Calculated properties

LDA run on CdCs2Cl2Br2 (I4/mmm, #139) finished: formation energy = -1.79 eV per atom
PBEsol run on NbZnF6 (P312, #149), at 10 gigapascals (remark: without LO-TO splitting) finished: highest zone-center phonon = 639 cm⁻¹
HISS run on Ir2Te (P63/mmc) (remark: without LO-TO splitting) finished: highest zone-center phonon = 193 cm⁻¹
N12 run on Tl3OI (Pm-3m, #221) finished: formation energy = -0.37 eV per atom